DFT results

Crystal; Symmetry; System; Theory; Remark; Result
Ge4SSe3; Cmc21; sheet, 1 layer; rev-vdW-DF2; -; "mean distance to the nearest neighbour 2.492 Å; height between the outermost atoms 2.539 Å; lattice constant a 7.798 Å; lattice constant b 8.552 Å"
Hf3Se4; C2/m, #12; -; GGA-PBEsol; without LO-TO splitting; highest zone-center phonon 232 cm⁻¹